Task: estimate the scalar-relativistic PBE0 result for the isolated neutral Ga–Tc diatomic system (lowest-lying state found, measured from the free-atom dissociation limit) (remark: not checked against measurements).
Answer: potential energy of interaction with the atoms 2.2 Å apart -1.749 eV

Task: estimate the scalar-relativistic r2SCAN result for the isolated neutral Tc–I diatomic system (lowest-lying state found, measured from the free-atom dissociation limit) (remark: not checked against measurements; r2SCAN's free Tc atom has a configuration that isn't the lowest in CCSD(T)).
Answer: potential energy of interaction with the atoms 1.1 Å apart 176.7 eV, potential energy of interaction with the atoms 1.2 Å apart 116.7 eV, potential energy of interaction with the atoms 1.3 Å apart 77.79 eV, potential energy of interaction with the atoms 1.4 Å apart 51.25 eV, potential energy of interaction with the atoms 1.5 Å apart 33.33 eV and potential energy of interaction with the atoms 1.6 Å apart 21.18 eV

Q: What does scalar-relativistic Hartree-Fock give for an isolated pair of neutral Ag and Cd atoms (lowest electronic state found, relative to the separate atoms) (remark: not checked against measurements)?
A: The potential energy of interaction with the atoms 1.4 Å apart is 50.37 eV, the potential energy of interaction with the atoms 1.5 Å apart is 32.93 eV, the potential energy of interaction with the atoms 1.6 Å apart is 21.56 eV, the potential energy of interaction with the atoms 1.8 Å apart is 9.250 eV, the potential energy of interaction with the atoms 2 Å apart is 3.922 eV and the potential energy of interaction with the atoms 2.2 Å apart is 1.596 eV.

Q: What does scalar-relativistic Hartree-Fock give for an isolated pair of neutral Ne and Xe atoms (lowest electronic state found, relative to the separate atoms) (remark: the same calculation in r2SCAN missed its lab check on noble gases' repulsion below 80 eV)?
A: The potential energy of interaction with the atoms 1.8 Å apart is 6.949 eV, the potential energy of interaction with the atoms 2 Å apart is 3.764 eV, the potential energy of interaction with the atoms 2.2 Å apart is 1.991 eV, the potential energy of interaction with the atoms 2.4 Å apart is 1.036 eV, the potential energy of interaction with the atoms 2.6 Å apart is 0.533 eV and the potential energy of interaction with the atoms 2.8 Å apart is 0.271 eV.

Q: What does scalar-relativistic ωB97M-V give for the isolated neutral H–In diatomic system (lowest-lying state found, measured from the free-atom dissociation limit) (remark: not checked against measurements)?
A: The potential energy of interaction with the atoms 1.2 Å apart is 1.648 eV, the potential energy of interaction with the atoms 1.3 Å apart is -0.133 eV and the potential energy of interaction with the atoms 1.4 Å apart is -1.288 eV.

Q: What does scalar-relativistic LDA give for an isolated pair of neutral Rh and Te atoms (lowest electronic state found, relative to the separate atoms) (remark: not checked against measurements)?
A: The potential energy of interaction with the atoms 1.4 Å apart is 40.75 eV, the potential energy of interaction with the atoms 1.5 Å apart is 23.99 eV, the potential energy of interaction with the atoms 1.6 Å apart is 13.11 eV, the potential energy of interaction with the atoms 1.8 Å apart is 1.683 eV, the potential energy of interaction with the atoms 2 Å apart is -2.727 eV and the potential energy of interaction with the atoms 2.2 Å apart is -4.309 eV.

Task: estimate the scalar-relativistic LDA result for an isolated pair of neutral Ar and Xe atoms (lowest electronic state found, relative to the separate atoms) (remark: the same calculation in r2SCAN missed its lab check on noble gases' repulsion below 80 eV).
Answer: potential energy of interaction with the atoms 0.25 Å apart 9989.6 eV, potential energy of interaction with the atoms 0.3 Å apart 6576.8 eV, potential energy of interaction with the atoms 0.35 Å apart 4434.4 eV, potential energy of interaction with the atoms 0.4 Å apart 3116.1 eV, potential energy of interaction with the atoms 0.45 Å apart 2271.3 eV and potential energy of interaction with the atoms 0.5 Å apart 1708.0 eV

Task: estimate the scalar-relativistic r2SCAN result for an isolated pair of neutral H and Al atoms (lowest electronic state found, relative to the separate atoms) (remark: not checked against measurements).
Answer: potential energy of interaction with the atoms 0.05 Å apart 2740.9 eV, potential energy of interaction with the atoms 0.07 Å apart 1768.6 eV, potential energy of interaction with the atoms 0.1 Å apart 1072.2 eV, potential energy of interaction with the atoms 0.125 Å apart 761.8 eV, potential energy of interaction with the atoms 0.15 Å apart 563.8 eV and potential energy of interaction with the atoms 0.2 Å apart 335.3 eV

Q: What does scalar-relativistic Hartree-Fock give for the isolated neutral Li–O diatomic system (lowest-lying state found, measured from the free-atom dissociation limit) (remark: not checked against measurements)?
A: The potential energy of interaction with the atoms 0.05 Å apart is 5101.9 eV, the potential energy of interaction with the atoms 0.07 Å apart is 3287.3 eV, the potential energy of interaction with the atoms 0.1 Å apart is 1999.4 eV, the potential energy of interaction with the atoms 0.125 Å apart is 1430.5 eV, the potential energy of interaction with the atoms 0.15 Å apart is 1065.8 eV and the potential energy of interaction with the atoms 0.2 Å apart is 633.9 eV.

Q: What does scalar-relativistic LDA give for an isolated pair of neutral He and F atoms (lowest electronic state found, relative to the separate atoms) (remark: not checked against measurements)?
A: The potential energy of interaction with the atoms 0.25 Å apart is 294.9 eV, the potential energy of interaction with the atoms 0.3 Å apart is 190.6 eV, the potential energy of interaction with the atoms 0.35 Å apart is 126.6 eV, the potential energy of interaction with the atoms 0.4 Å apart is 85.99 eV, the potential energy of interaction with the atoms 0.45 Å apart is 59.74 eV and the potential energy of interaction with the atoms 0.5 Å apart is 42.52 eV.

Task: estimate the scalar-relativistic MP2 result for the isolated neutral Xe–Pt diatomic system (lowest-lying state found, measured from the free-atom dissociation limit) (remark: not checked against measurements; lacks spin-orbit coupling, which matters here).
Answer: potential energy of interaction with the atoms 2 Å apart 1.624 eV, potential energy of interaction with the atoms 2.2 Å apart -0.505 eV and potential energy of interaction with the atoms 2.4 Å apart -0.990 eV

Task: estimate the scalar-relativistic PBE0 result for the isolated neutral Y–Tl diatomic system (lowest-lying state found, measured from the free-atom dissociation limit) (remark: not checked against measurements).
Answer: potential energy of interaction with the atoms 0.35 Å apart 10657.3 eV, potential energy of interaction with the atoms 0.4 Å apart 7347.5 eV, potential energy of interaction with the atoms 0.45 Å apart 5150.0 eV, potential energy of interaction with the atoms 0.5 Å apart 3673.1 eV, potential energy of interaction with the atoms 0.6 Å apart 2011.3 eV and potential energy of interaction with the atoms 0.7 Å apart 1182.6 eV

Task: estimate the scalar-relativistic PBE0 result for the isolated neutral Pd–Cd diatomic system (lowest-lying state found, measured from the free-atom dissociation limit) (remark: not checked against measurements).
Answer: potential energy of interaction with the atoms 2.4 Å apart -0.847 eV

Q: What does scalar-relativistic Hartree-Fock give for a neutral Tl atom interacting with a second neutral Tl atom in vacuum (lowest-lying state found, measured from the free-atom dissociation limit) (remark: not checked against measurements; lacks spin-orbit coupling, which matters here)?
A: The potential energy of interaction with the atoms 1.2 Å apart is 181.8 eV, the potential energy of interaction with the atoms 1.3 Å apart is 120.0 eV, the potential energy of interaction with the atoms 1.4 Å apart is 78.89 eV, the potential energy of interaction with the atoms 1.5 Å apart is 51.95 eV, the potential energy of interaction with the atoms 1.6 Å apart is 34.33 eV and the potential energy of interaction with the atoms 1.8 Å apart is 15.04 eV.

Task: estimate the scalar-relativistic Hartree-Fock result for the isolated neutral Ge–Ba diatomic system (lowest-lying state found, measured from the free-atom dissociation limit) (remark: not checked against measurements).
Answer: potential energy of interaction with the atoms 1.3 Å apart 67.13 eV, potential energy of interaction with the atoms 1.4 Å apart 46.60 eV, potential energy of interaction with the atoms 1.5 Å apart 32.34 eV, potential energy of interaction with the atoms 1.6 Å apart 22.45 eV, potential energy of interaction with the atoms 1.8 Å apart 10.89 eV and potential energy of interaction with the atoms 2 Å apart 5.360 eV

Q: What does scalar-relativistic MP2 give for an isolated pair of neutral P and I atoms (lowest electronic state found, relative to the separate atoms) (remark: not checked against measurements)?
A: The potential energy of interaction with the atoms 1 Å apart is 144.5 eV, the potential energy of interaction with the atoms 1.1 Å apart is 99.31 eV, the potential energy of interaction with the atoms 1.2 Å apart is 68.32 eV, the potential energy of interaction with the atoms 1.3 Å apart is 46.26 eV, the potential energy of interaction with the atoms 1.4 Å apart is 30.49 eV and the potential energy of interaction with the atoms 1.5 Å apart is 19.37 eV.